Simulation summary

With DFT (r2SCAN), we obtain for Gd1 Mg3 N3 (No. 194) a density ρ of 4.83 g/cm³, a signed distance to the hull of all other phases (positive above) of 51 meV/atom and a cohesive energy of 4.48 eV atom⁻¹. Calculations on KNdTe2 (Fd-3m) with DFT (PBE) yield a density ρ of 4.82 g/cm³ and a signed distance to the hull of all other phases (positive above) of 17 meV/atom.